Simulation summary

Calculations on Pd2PtCu [P4/nmm, No. 129] with r2SCAN yield an energy above competing phases of 27 meV/atom and a states at Fermi level of 1.14 per eV per atom.
With r²SCAN+rVV10, we obtain for NaCaAs [Pnma, No. 62] an energy above competing phases of 29 meV/atom.
Calculations on Ba2Be3O5 [P321, No. 150] with r2SCAN yield an energy above competing phases of 15 meV/atom.
With r2SCAN, we obtain for Fe2OCl4 [C2/m] an energy above competing phases of 53 meV/atom.
With r2SCAN, we obtain for ScPt4Al [P4/mmm, No. 123] an energy above competing phases of -26 meV/atom and a states at Fermi level of 0.18 per eV per atom.